DFT results

MnAu$_3$In$_{20}$Se$_{32}$ (Fmm2) by HSE06 hybrid DFT → theoretical band gap 0.00 eV